## SiH₄ on the bare InP(110) surface, undissociated, 0.68 molecules/nm²
HSE06-D3//r2SCAN+rVV10 results
remark: the same calculation in r2SCAN+rVV10 missed its lab check
adsorbate binding energy E_b (more negative = stronger binding): -0.46 eV